With GGA-PBEsol, we obtain for monoclinic (P21/c) ZrO2 with La on 6.25% of the cation sites and compensating vacancies on 1.56% of the O sites (clamped to the polar phase's (111) plane at +2% biaxial strain, in its own lowest orientation, one quasi-random Zr30La2O63 cell) (remark: not checked against measurements) an εr^S (static, mean) of 22.9, a static permittivity normal to the film at fixed strain, with its long axis at about 55° to the film's normal, its twofold axis at about 55° to the film's normal and the normal within its obtuse angle of 23.3, an ε∞ (mean) of 5.43, a minimum principal static dielectric constant (clamped, constant strain) of 19.5, an intermediate principal static dielectric constant (strain-clamped) of 23.9 and a maximum principal static dielectric constant, strain-clamped of 25.3.

With r2SCAN+rVV10, we obtain for polar orthorhombic (Pca21) ZrO2 with N on 3.12% of the anion sites and H on 3.12% of the anion sites (no external stress, supercell composition Zr32O60N2H2) an εr^S (static, mean) of 24.9, a clamped static relative permittivity along a (long axis) of 21.5, a constant-strain static dielectric constant, b-axis component of 25.6 and a static dielectric constant parallel to the polarization axis c at constant strain of 27.6.

With DFT-LDA, we obtain for Ba-substituted perovskite SrTiO3 (4 Ba on Sr sites per 8 formula units) (one quasi-random cell, (001) film at -2% biaxial strain, space group P42mc, pseudocubic axes a ≤ b, single domain at 0 K and fixed strain) (remark: the same calculation in r2SCAN+rVV10 missed its lab check; for one orientation of the dopants; the cell is polar, so this may be a frozen ferroelectric's response; omits the quantum motion that keeps real SrTiO3 non-polar) a mean zero-frequency dielectric permittivity ε(0) of 69.6, a through-thickness static relative permittivity of 35.4, a static relative permittivity along the a axis of 86.8, a static relative permittivity along the b axis of 86.8 and a static permittivity εc of 35.4.

With HSE06 hybrid DFT, we obtain for cation–anion codoped Pca2₁ HfO2 (Gd on 6.25% of cation sites, F on 3.12% of anion sites) (cell and ions relaxed to zero stress, single Hf30Gd2O62F2 SQS cell) an εr^S (static, mean) of 20.8, a clamped static relative permittivity along a (long axis) of 18.2, a constant-strain static dielectric constant, b-axis component of 22.2 and a static dielectric constant parallel to the polarization axis c at constant strain of 21.8.

Calculations on vacancy-compensated, anion-doped Pca2₁ ZrO2 with N on 6.25% of anion sites and 3.12% of O sites empty (no external stress, supercell composition Zr32O58N4) with HSE06 hybrid DFT (remark: the polar phase is strongly distorted; a more distorted form of the stress-free polar phase is lower) yield an εr^S (static, mean) of 27.0, a clamped static relative permittivity along a (long axis) of 21.9, a constant-strain static dielectric constant, b-axis component of 29.3 and a static dielectric constant parallel to the polarization axis c at constant strain of 29.9.

With r2SCAN+rVV10, we obtain for monoclinic Hf0.5Zr0.5O2, space group P21/c, with Te substituted on 3.12% of the cation sublattice (cell and ions relaxed to zero stress, single Zr16Hf15TeO64 SQS cell) an εr^S (static, mean) of 19.1, a minimum principal static dielectric constant (clamped, constant strain) of 15.8, an intermediate principal static dielectric constant (strain-clamped) of 20.2 and a maximum principal static dielectric constant, strain-clamped of 21.3.

Calculations on polar orthorhombic (Pca21) ZrO2 with Be on 3.12% of the cation sites and compensating vacancies on 1.56% of the O sites (stress-free, one quasi-random Zr31BeO63 cell) with r2SCAN+rVV10 yield an εr^S (static, mean) of 25.6, a clamped static relative permittivity along a (long axis) of 21.3, a constant-strain static dielectric constant, b-axis component of 26.9 and a static dielectric constant parallel to the polarization axis c at constant strain of 28.8.

With DFT-LDA, we obtain for Te-alloyed polar Pca2₁ HfO2 with Te on 6.25% of cation sites (cell and ions relaxed to zero stress, single Hf30Te2O64 SQS cell) an εr^S (static, mean) of 22.6, a clamped static relative permittivity along a (long axis) of 20.9, a constant-strain static dielectric constant, b-axis component of 24.9 and a static dielectric constant parallel to the polarization axis c at constant strain of 21.9.